compound; space group; case; theory; magnetic moment on the Mg atom [μ_B]; relaxation volume [Å^3]; closest Mg-Zr contact [Å]
zirconium; P6_3/mmc, no. 194; substitutional Mg; DFT-r2SCAN; 0; -2.9; 3.18